Simulation summary

When In2Te5 in C2/m is calculated with r2SCAN+rVV10, the electron mass (at 13° from the normal to the bc plane) is 0.20 m_e, the electron mass (along b) is 0.45 m_e and the electron mass (at 13° from c) is 0.74 m_e.
We ran r2SCAN on monoclinic NaTiO(AsO4) in P21/c and found that its electron mass (at 2° from c) is 1.4 m_e, its electron mass (along b) is 1.5 m_e and its electron mass (at 2° from the normal to the bc plane) is 2.6 m_e.
We ran r2SCAN+U+rVV10 on trigonal TlMn2Br6 in P-31m and found that its electron mass (in the ab plane) is 0.66 m_e and its electron mass (along c) is 0.54 m_e.
When rhombohedral Y6PuO12 in R-3 is calculated with r2SCAN, the electron mass (in the ab plane) is 44 m_e and the electron mass (along c) is 48 m_e.
When monoclinic Tl2PbRh2O6 in C2/m is calculated with r2SCAN, the electron mass (at 11° from [10−1]) is 0.45 m_e, the electron mass (along b) is 0.54 m_e and the electron mass (at 22° from [101]) is 0.78 m_e.
We ran r2SCAN+rVV10 on C4H2CuN2O2 in C2/c and found that its electron mass (along c) is 9.3 m_e and its electron mass (along b) is 23 m_e.
We ran r2SCAN+U on monoclinic ZnCoTe3O8 in C2 and found that its electron mass (at 3° from a) is 1.7 m_e, its electron mass (along b) is 4.8 m_e and its electron mass (at 3° from the normal to the ab plane) is 31 m_e.
When triclinic TeS in P1 is calculated with r2SCAN+rVV10, the electron mass (at 14° from a) is 0.38 m_e, the electron mass (at 14° from the normal to the ac plane) is 0.56 m_e and the electron mass (at 4° from c) is 1.3 m_e.